r²SCAN+D4 run on tetragonal AgCd2AlS4 [I-42m] finished: mean electron mass = 0.21 electron masses
PBEsol run on In2P2S2Te5Se [P1] finished: mean electron mass = 1.10 electron masses
PBEsol run on trigonal KTlS [P3m1] finished: mean electron mass = 0.28 electron masses
MS2 run on trigonal ScIn2N3 [P-3m1] finished: mean electron mass = 0.15 electron masses
r²SCAN-L run on tetragonal Li4OI2 [I4/mmm] finished: mean electron mass = 0.68 electron masses
r²SCAN+D4 run on KNaSe [P4/nmm] finished: mean electron mass = 0.27 electron masses
revTPSS run on hexagonal Ga4Se3S [P6_3mc] (remark: doubtful) finished: mean electron mass = 0.16 electron masses
WC run on cubic Na3AgCl3Br [Pm-3m] finished: mean electron mass = 0.33 electron masses
GAM run on cubic KPN2 [Fd-3m] finished: mean electron mass = 0.50 electron masses
PBEsol run on monoclinic K2NaH3F6 [C2/m] finished: mean electron mass = 0.63 electron masses
GLLB-SC run on Be2CdHgS4 [I-4] finished: mean electron mass = 0.29 electron masses
optB86b-vdW run on rhombohedral KSr2O6I [R-3] finished: mean electron mass = 0.59 electron masses
LDA run on AgZn2AlS3O [Cm] finished: mean electron mass = 0.19 electron masses
PBEsol+D3(BJ) run on tetragonal In5P3As2 [I-4m2] (remark: doubtful: the gap is so narrow that the bands may be inverted) finished: mean electron mass = 0.02 electron masses
r²SCAN+SOC run on trigonal Ba2PbS3 [P-3m1] finished: mean electron mass = 0.41 electron masses
LAK run on hexagonal CsZnAs [P-6m2] finished: mean electron mass = 0.10 electron masses
LDA run on monoclinic Na3Ir3SeS5 [Cm] (remark: doubtful) finished: mean electron mass = 0.32 electron masses
GLLB-SC run on tetragonal ZnCd2HgS4 [P-42m] finished: mean electron mass = 0.14 electron masses
HSE06 run on In4Al3Sb6As [R3m] (remark: doubtful: the gap is so narrow that the bands may be inverted) finished: mean electron mass = 0.09 electron masses
TPSS run on monoclinic Ca2P2O7 [C2/m] finished: mean electron mass = 0.52 electron masses
r2SCAN run on monoclinic YLuSi2O7 [C2] finished: mean electron mass = 0.52 electron masses
mBJ run on monoclinic GaAlSb2 [P2/m] (remark: doubtful) finished: mean electron mass = 0.18 electron masses
MS1 run on monoclinic MgGa2Te2Se2 [C2] finished: mean electron mass = 0.21 electron masses
r2SCAN run on tetragonal Zn2GeSiP4 [I-42m] finished: mean electron mass = 0.20 electron masses